non-crystalline In-Zn oxide of metal composition In:Zn = 1:2, Zn atom (bonded to 4 O; 2.89 Å from the defect) at an O vacancy (charge 0; the missing O was bonded to 2 In and 2 Zn; nearest metals Zn at 1.5 Å, Zn at 1.6 Å, In at 2.3 Å, In at 2.6 Å and Zn at 2.9 Å) by LAK on r2SCAN geometries (remark: such values missed their lab check; a learned potential made the glass) => quadrupole coupling C_Q of ⁶⁷Zn -29.6 MHz
non-crystalline In-Zn oxide of metal composition In:Zn = 1:3, Zn atom (bonded to 4 O; 3.23 Å from the defect) at interstitial H (charge +1; as a hydroxyl; nearest metals Zn at 2.3 Å, Zn at 2.4 Å, In at 2.7 Å, Zn at 2.9 Å and Zn at 3.2 Å) by LAK on r2SCAN geometries (remark: such values missed their lab check; a learned potential made the glass; includes a lasting rearrangement of the glass) => quadrupole coupling C_Q of ⁶⁷Zn -15.4 MHz
a-InGaZnO4 at a low density of 5.53 g/cm³, Zn atom (bonded to 4 O; 3.24 Å from the defect) at an O vacancy with one H 3.2 Å away (charge -1; as H on metal; the missing O was bonded to 3 In and 1 Ga; the metals nearest to the vacant site are Zn at 1.4 Å, In at 1.8 Å, In at 2.3 Å, Ga at 3.0 Å and Ga at 3.5 Å) by LAK on r2SCAN geometries (remark: such values missed their lab check; a learned potential made the glass; metals trap two of the electrons, and in HSE06 such forms are almost never as stable as charge +1; includes a lasting rearrangement of the glass) => quadrupole coupling C_Q of ⁶⁷Zn -22.2 MHz
amorphous In-Ga-Zn oxide (In:Ga:Zn = 1:3:6), Zn atom (bonded to 4 O; 2.34 Å from the defect) at an O vacancy with one H 2.4 Å away (charge -1; as H on metal; the missing O was bonded to 2 In, 1 Ga and 1 Zn; the metals nearest to the vacant site are In at 1.7 Å, Ga at 1.9 Å, Zn at 2.3 Å, In at 2.6 Å and Zn at 3.4 Å) by LAK on r2SCAN geometries (remark: such values missed their lab check; a learned potential made the glass; it may ionize in a larger cell; metals trap two of the electrons, and in HSE06 such forms are almost never as stable as charge +1) => quadrupole coupling C_Q of ⁶⁷Zn 40.5 MHz
amorphous Ga-Zn oxide (Ga:Zn = 1:1), Zn atom (bonded to 4 O; 3.63 Å from the defect) at an O vacancy holding one H (charge -1; as H on metal; the missing O was bonded to 2 Ga and 1 Zn; nearest metals Ga at 1.8 Å, Ga at 1.8 Å, Zn at 2.4 Å, Zn at 3.0 Å and Zn at 3.3 Å) by DFT-r2SCAN (remark: such values missed their lab check; a learned potential made the glass; metals trap two of the electrons) => quadrupole coupling C_Q of ⁶⁷Zn 34.9 MHz, field-gradient asymmetry η 0.55
non-crystalline In-Zn oxide of metal composition In:Zn = 1:1, Zn atom (bonded to 4 O and 1 H; to 5 O without the defect; 2.10 Å from the defect) at an O vacancy holding one H (charge -1; as H on metal; the missing O was bonded to 1 In and 3 Zn; nearest metals Zn at 2.2 Å, Zn at 2.2 Å, Zn at 2.2 Å, In at 2.3 Å and Zn at 2.7 Å) by LAK on r2SCAN geometries (remark: such values missed their lab check; a learned potential made the glass; it may ionize in a larger cell; metals trap two of the electrons, and in HSE06 such forms are almost never as stable as charge +1; the sign means little, as η is near 1) => quadrupole coupling C_Q of ⁶⁷Zn -28.4 MHz
a-InGaZnO (In:Ga:Zn = 1:1:2), Zn atom (bonded to 4 O; 2.71 Å from the defect) at interstitial H (charge -1; as a hydroxyl; nearest metals Zn at 2.4 Å, Zn at 2.5 Å, Zn at 2.6 Å, Zn at 2.7 Å and In at 2.8 Å) by DFT-r2SCAN (remark: such values missed their lab check; a learned potential made the glass; it may ionize in a larger cell; metals trap two of the electrons, and in HSE06 such forms are almost never as stable as charge +1) => quadrupole coupling C_Q of ⁶⁷Zn 7.8 MHz, field-gradient asymmetry η 0.60
non-crystalline Ga-Zn oxide of metal composition Ga:Zn = 1:5, Zn atom (bonded to 4 O; 3.82 Å from the defect) at an O vacancy holding one H (charge +1; as H on metal; the missing O was bonded to 1 Ga and 2 Zn; nearest metals Ga at 1.7 Å, Zn at 1.9 Å, Zn at 2.1 Å, Ga at 3.2 Å and Zn at 3.2 Å) by LAK on r2SCAN geometries (remark: such values missed their lab check; a learned potential made the glass; the sign means little, as η is near 1) => quadrupole coupling C_Q of ⁶⁷Zn 25.3 MHz
non-crystalline In-Zn oxide of metal composition In:Zn = 2:1, Zn atom (bonded to 4 O; 3.78 Å from the defect) at interstitial H (charge +1; as a hydroxyl; nearest metals Zn at 2.4 Å, Zn at 2.5 Å, Zn at 2.5 Å, In at 2.8 Å and Zn at 2.9 Å) by LAK on r2SCAN geometries (remark: such values missed their lab check; a learned potential made the glass) => quadrupole coupling C_Q of ⁶⁷Zn 20.9 MHz
amorphous In-Ga-Zn oxide (In:Ga:Zn = 2:1:3), Zn atom (bonded to 4 O; 3.17 Å from the defect) at an O vacancy with one H 2.6 Å away (charge -1; as H on metal; the missing O was bonded to 3 In and 1 Zn; the metals nearest to the vacant site are In at 1.8 Å, Zn at 2.3 Å, In at 2.3 Å, In at 2.6 Å and Zn at 2.8 Å) by HSE06 on r2SCAN geometries (remark: such values missed their lab check; a learned potential made the glass; it may ionize in a larger cell; metals trap two of the electrons, and in HSE06 such forms are almost never as stable as charge +1) => quadrupole coupling C_Q of ⁶⁷Zn 24.3 MHz
amorphous Ga-Zn oxide (Ga:Zn = 5:1), Zn atom (bonded to 4 O; 3.67 Å from the defect) at interstitial H (charge -1; as H on metal; nearest metals Ga at 1.7 Å, Ga at 1.8 Å, Ga at 2.8 Å, Ga at 3.0 Å and Ga at 3.6 Å) by DFT-r2SCAN (remark: such values missed their lab check; a learned potential made the glass; usually not the lowest form at this charge; includes a lasting rearrangement of the glass) => quadrupole coupling C_Q of ⁶⁷Zn -13.1 MHz, field-gradient asymmetry η 0.77
amorphous In-Zn oxide (In:Zn = 1:5), Zn atom (bonded to 5 O; to 4 O without the defect; 3.03 Å from the defect) at interstitial H (charge -1; as a hydroxyl; nearest metals Zn at 2.4 Å, Zn at 2.4 Å, Zn at 2.7 Å, Zn at 2.7 Å and Zn at 3.0 Å) by LAK on r2SCAN geometries (remark: such values missed their lab check; a learned potential made the glass; it may ionize in a larger cell; metals trap two of the electrons, and in HSE06 such forms are almost never as stable as charge +1; includes a lasting rearrangement of the glass; the sign means little, as η is near 1) => quadrupole coupling C_Q of ⁶⁷Zn -12.7 MHz
amorphous In-Ga-Zn oxide (In:Ga:Zn = 1:3:2), Zn atom (bonded to 5 O; 3.30 Å from the defect) at an O vacancy holding one H (charge -1; as H on metal; the missing O was bonded to 2 Ga and 1 Zn; nearest metals Ga at 1.6 Å, Zn at 1.7 Å, Ga at 1.9 Å, Ga at 2.9 Å and Zn at 3.4 Å) by HSE06 on r2SCAN geometries (remark: such values missed their lab check; a learned potential made the glass; it may ionize in a larger cell; metals trap two of the electrons, and in HSE06 such forms are almost never as stable as charge +1) => quadrupole coupling C_Q of ⁶⁷Zn 23.6 MHz
non-crystalline Ga-Zn oxide of metal composition Ga:Zn = 1:2, Zn atom (bonded to 4 O at 1.92 to 2.08 Å), quenched sample no. 3, free of defects by r2SCAN with semicore states (remark: such values missed their lab check; a learned potential made the glass) => quadrupole coupling C_Q of ⁶⁷Zn 20.4 MHz
a-InGaZnO (In:Ga:Zn = 2:1:2), Zn atom (with a share of the trapped electrons; neighbours O at 2.05, 2.07 and 2.13 Å; nearest metal Ga at 2.46 Å; 1.16 Å from the defect) at an O vacancy (charge 0; the missing O was bonded to 1 Ga and 3 Zn; nearest metals Zn at 1.2 Å, Ga at 1.9 Å, Zn at 2.3 Å, Zn at 2.6 Å and Zn at 3.6 Å) by HSE06 on r2SCAN geometries (remark: such values missed their lab check; a learned potential made the glass) => quadrupole coupling C_Q of ⁶⁷Zn 32.1 MHz, field-gradient asymmetry η 0.36
a-InGaZnO (In:Ga:Zn = 5:1:3), Zn atom (bonded to 4 O and 1 H; to 4 O without the defect; 1.98 Å from the defect) at an O vacancy with one H 2.4 Å away (charge -1; as H on metal; the missing O was bonded to 2 In, 1 Ga and 1 Zn; the metals nearest to the vacant site are In at 1.5 Å, In at 1.8 Å, Zn at 2.6 Å, Ga at 2.9 Å and Zn at 3.7 Å) by HSE06 on r2SCAN geometries (remark: such values missed their lab check; a learned potential made the glass; it may ionize in a larger cell; metals trap two of the electrons, and in HSE06 such forms are almost never as stable as charge +1; the sign means little, as η is near 1) => quadrupole coupling C_Q of ⁶⁷Zn 10.9 MHz
amorphous In-Ga-Zn oxide (In:Ga:Zn = 10:1:1), Zn atom (bonded to 4 O; to 5 O without the defect; 2.91 Å from the defect) at an O vacancy holding two H (charge 0; as two H on metals; the missing O was bonded to 2 In and 1 Ga; nearest metals In at 1.8 Å, In at 2.1 Å, Ga at 2.9 Å, In at 3.2 Å and In at 3.5 Å) by LAK on r2SCAN geometries (remark: such values missed their lab check; a learned potential made the glass) => quadrupole coupling C_Q of ⁶⁷Zn 37.8 MHz
a-InGaZnO (In:Ga:Zn = 3:1:1), Zn atom (bonded to 4 O; 3.29 Å from the defect) at an O vacancy (charge +2; the missing O was bonded to 4 In; nearest metals In at 2.2 Å, In at 2.4 Å, In at 2.5 Å, In at 2.8 Å and Zn at 3.3 Å) by DFT-r2SCAN (remark: such values missed their lab check; a learned potential made the glass; includes a lasting rearrangement of the glass) => quadrupole coupling C_Q of ⁶⁷Zn -13.1 MHz, field-gradient asymmetry η 0.77